DFT results

formula; space group; case; theory; remark; substitution energy [eV]
Hg3Zn4S7; I-4m2; Te substituting for S (site 2 of 4), 1 in 14; r2SCAN+SOC; doubtful: it includes the strain energy of another functional's geometry; 0.79